{"compound": "the aqueous cleavage of the Ga-N bond of GaCl2(H2O)-NH2 (a cluster model of GaN) by HF", "system": "3 further explicit waters, etchant at 1 mol/L, a path on which the metal first binds the new group", "method": "r2SCAN-D4/SMD//B3LYP-D4", "remark": "this method missed its lab check; includes the metal's uptake of water; the metal may hold too few waters", "ΔG(separated reactants → intermediate) at 25 °C, with the bond still intact and a new ligand other than water on the metal [kJ/mol]": -1.1, "ΔG_TS2 (Ga-N breaking + H transfer, T = 25 °C, relative to the free reactants) [kJ/mol]": 37.4}
{"compound": "the aqueous cleavage of the Sn-N bond of Sn(OH)3-NHSn(OH)3 (a cluster model of the oxidised surface of a nitride of Sn) by HCl", "system": "3 further explicit waters, etchant at 1 mol/L, its parts already together, a path on which the metal first binds the new group", "method": "PBE0-D3(BJ)/SMD//B3LYP-D4", "remark": "this method missed its lab check; includes the metal's uptake of water; the metal may hold too few waters; forms with a further bridge, which can be much lower, were left out", "ΔG(separated reactants → intermediate) at 25 °C, with the bond still intact and a new ligand other than water on the metal [kJ/mol]": -131.8, "Gibbs energy ΔG of the post-reactive complex relative to the reactants at infinite separation (25 °C) [kJ/mol]": -144.3}